Calculated properties

orthorhombic Br1 Cs3 I2 (Cmmm, no. 65), neutral I vacancy (VI), 24-atom supercell; PBEsol; max. atomic spin moment m$_{s}$: 0.005 μ_B
MgNi2O3 (P-3m1), (10-10) surface, 5.1 Å film; PBEsol (remark: doubtful); max. atomic spin moment m$_{s}$: 0.660 μ_B
tetragonal Nb1 O4 Ti1 (I-4m2, no. 119); r2SCAN; max. atomic spin moment m$_{s}$: 0.404 μ_B
triclinic Nb1 O8 Ti2 V1 (P1, no. 1), neutral interstitial H (H$_{\mathrm{i}}$), 36-atom supercell; r2SCAN; max. atomic spin moment m$_{s}$: 1.392 μ_B
monoclinic Ni1 P2 Se6 Sn1 (C2, no. 5); HSE03; max. atomic spin moment m$_{s}$: 1.447 μ_B
rhombohedral Gd1 Li1 Se2 (R-3m, no. 166), (11-20)-oriented surface, thickness t = 8.1 Å; PBEsol; max. atomic spin moment m$_{s}$: 6.891 μ_B
tetragonal Li1 Mn1 Nb1 O4 (P4$_{3}$22, no. 95); PBE+U; max. atomic spin moment m$_{s}$: 4.631 μ_B
monoclinic Al1 Cu3 In2 O6 (C2/m, no. 12), substitutional Zn on the In site (ZnIn), substitution level 1/6; PBEsol; max. atomic spin moment m$_{s}$: 0.102 μ_B
cubic Ba2 Na1 O6 Os1 (Fm-3m, no. 225), neutral O vacancy (VO), 30-atom supercell; PBE; max. atomic spin moment m$_{s}$: 0.642 μ_B
orthorhombic Co1 Mg1 O2 (Pmn2$_{1}$, no. 31), (1 0 0)-oriented surface, thickness t = 4.9 Å; PBE (remark: not the ground state); max. atomic spin moment m$_{s}$: 2.353 μ_B
cubic Bi1 F6 Na1 (Fm-3m, no. 225), neutral Na vacancy (VNa), 32-atom supercell; r2SCAN; max. atomic spin moment m$_{s}$: 0.099 μ_B
trigonal Ga2 N3 Sc1 (P3m1, no. 156), neutral Ga vacancy (VGa) (site 2 of 4), 48-atom supercell; r2SCAN; max. atomic spin moment m$_{s}$: 0.630 μ_B
trigonal Al6 As2 P1 Sb3 (P31m, no. 157), neutral P-on-Al antisite (PAl) (next to 1 As and 3 Sb), 36-atom supercell; LDA; max. atomic spin moment m$_{s}$: 0.000 μ_B
orthorhombic Hf1 O8 Ti1 V1 Zr1 (Cmm2, no. 35); PBE; max. atomic spin moment m$_{s}$: 0.953 μ_B; energy relative to the composition-weighted average of HfZr$_{2}$TiO$_{8}$ and HfV$_{2}$TiO$_{8}$ in their Cmm2 forms: 32.50 meV per atom
orthorhombic ordered Sn$_{0.5}$Si$_{0.5}$O$_{2}$ (Cmmm, no. 65), neutral Si vacancy (VSi), in-plane biaxial strain of +1.5%, (001)-oriented ({001} in the tetragonal setting), supercell size 24 atoms; LDA; max. atomic spin moment m$_{s}$: 0.621 μ_B
Nb2WVO8 (Cmm2); HSE06 (remark: not the ground state); max. atomic spin moment m$_{s}$: 1.475 μ_B
hexagonal Cl1 F1 Ti1 (P6$_{3}$/mmc, no. 194), (11-20)-oriented surface, thickness t = 6.1 Å; r2SCAN; max. atomic spin moment m$_{s}$: 0.927 μ_B
hausmannite (Mn$_{3}$O$_{4}$); PW91; max. atomic spin moment m$_{s}$: 4.155 μ_B; vs measured: ordered moment = 3.78 μB (hausmannite, for Mn, 29 K, tetrahedral A site)
monoclinic I1 Mn1 Sb1 Se2 (C2/m, no. 12); LDA; max. atomic spin moment m$_{s}$: 4.607 μ_B
cubic perovskite SrCrO$_{3}$ (Pm-3m, no. 221); vdW-DF2; max. atomic spin moment m$_{s}$: 1.630 μ_B; vs measured: SrCrO3 (tetragonal perovskite, P4/mmm): ordered moment = 0.8 μB (for Cr, minority tetragonal phase)
triclinic Li1 Na2 Ni3 O6 (P-1, no. 2); r2SCAN; max. atomic spin moment m$_{s}$: 0.851 μ_B
trigonal Mg3 S5 Se1 Zn3 (P3m1, no. 156), substitutional Sb on the Zn site (SbZn) (site 1 of 3), substitution level 1/12; RPBE; max. atomic spin moment m$_{s}$: 0.550 μ_B
orthorhombic Al1 Cr1 S4 Zn1 (Imma, no. 74); HSE06; max. atomic spin moment m$_{s}$: 2.829 μ_B
NiO8ICl (R3), sheet, 1 layer; PBE0; max. atomic spin moment m$_{s}$: 1.724 μ_B